r2SCAN+rVV10 run on trigonal In2SeS (P3m1) (remark: elastically unstable) finished: theoretical density = 4.39 g/cm^3